Calculated properties

* potassium mercury arsenide (KHgAs) in No. 194, (11-20) surface, 6.8-Å-thick slab: r²SCAN E_surf 0.40 J m-2